Calculations on Zr2TiNi3PdAs4 (Pm) with r²SCAN yield a maximum ρλ over the transport axes of 131 ×10⁻¹⁶ Ω m².
Calculations on BiY4Se3 (Cmmm) with r²SCAN+rVV10 yield a DOS at the Fermi level (SOC included) of 0.41 per eV per atom.
With r²SCAN, we obtain for AlNi2Y (Pmmn) a maximum ρλ over the transport axes of 24.0 ×10⁻¹⁶ Ω m².
With r²SCAN+U shifted to the HSE06 gap, we obtain for Ni3OF5 (P2/m) a calculated energy difference ΔE (absorption onset minus band gap) of 0.52 eV, a direct optical absorption onset E_onset at 10 μm⁻¹ of 3.37 eV, an α at 589 nm (direct transitions only) of 0.00 per μm and an ideal solar cell efficiency for a 0.5 μm thick absorber with direct absorption only of 4.5 %.
Calculations on ZrPt6Zn (P4/mmm) with r²SCAN yield a smallest platinum–platinum separation d_min of 2.76 angstrom, a Pt–Zn nearest-neighbor distance of 2.76 angstrom and a Zr–Pt nearest-neighbor distance of 2.82 angstrom.
With r²SCAN, we obtain for CoZrAs2 (P4/nmm) an electronic DOS at the Fermi energy of 0.30 per eV per atom.
Calculations on NaCeScCl6 (C2/c) with HSE06 yield a maximum absolute local magnetic moment on Ce (atomic-sphere integration) of 1.10 Bohr magnetons and a maximum absolute local magnetic moment on Sc (atomic-sphere integration) of 0.48 Bohr magnetons.
Calculations on La2ZrIr4Ge3 (P-4m2) with r²SCAN yield a stiffness matrix element C11 of 226 GPa, a stiffness matrix element C12 of 118 GPa, a stiffness matrix element C13 of 120 GPa, a stiffness matrix element C33 of 227 GPa, a stiffness matrix element C44 of 49.8 GPa and a stiffness matrix element C66 of 75.9 GPa.
With r²SCAN + SOC, we obtain for LaSrAsTe (R3m) a SO split-off energy of 0.48 eV, a SOC-induced valence-band spin splitting of 0.00 meV, a conduction-electron spin splitting of 0.00 meV and a spin-splitting coefficient α for conduction electrons of 0.18 eV Å.
Calculations on ZrAuKS3 (P21/m) with r²SCAN yield a CBM effective mass of 1.00 m_0.
Calculations on MgK3Br5 (I4/mcm) with r²SCAN+rVV10 yield an enthalpy of formation of -1.87 eV atom⁻¹.
Calculations on Sn7In2 (P-31m) with r²SCAN yield a free-carrier plasma energy without interband screening of 9.30 eV, a smallest principal Drude plasma energy ħω_p of 8.69 eV, a position of the lowest plasmon resonance of 12.75 eV, a −Re(ε)/Im(ε) at a wavelength of 633 nm of 1.5, a solar absorptance of an opaque sample of 12 % and a luminous transmittance of a 10 nm thick film of 11 %.